DFT results

When GaZr7Mo8O32 in C2, #5 is calculated with r²SCAN+U, the maximum on-site magnetic moment is 1.23 μ_B, the magnetization is 0.35 T and the magnetic energy difference ΔE = E_other − E_FM (lowest-energy other order) is 4 meV per magnetic atom.

We ran RPBE on Sc2Te(001) surface in P4/nmm, #129 (slab: large) and found that its adsorption energy of COOH calculated with the RPBE functional is -1.46 eV, its adsorption energy of HCOO calculated with the RPBE functional is -3.12 eV and its RPBE adsorption energy difference (COOH minus HCOO) is 1.652 eV.

When the (102) surface of In3AlAs4 in I-42m is calculated with r2SCAN meta-GGA, the valence band maximum below the vacuum level is 5.25 eV.

When MgCd4S5 in I-4, #82 is calculated with r2SCAN meta-GGA, the modulus of elasticity in shear is 18 GPa and the Young's modulus is 49 GPa.

When chromium gallium carbide MAX phase in P63/mmc, #194 is calculated with DFT-LDA, the calculated E_gap is 0.00 eV. In the lab, it shows a band gap of 0 eV (Cr2AlC type, a metal, no gap).

We ran r²SCAN+D4 on Sb3TeS2(0001) surface in P-3m1, #164 and found that its surface energy is 0.14 J/m^2.

When silver metaborate(010) surface in Cc, #9 is calculated with r2SCAN meta-GGA, the surface energy is 0.59 J/m^2.

When antiperovskite Co3ZnN is calculated with r2SCAN meta-GGA, the net spin moment is 0.71 μ_B/atom.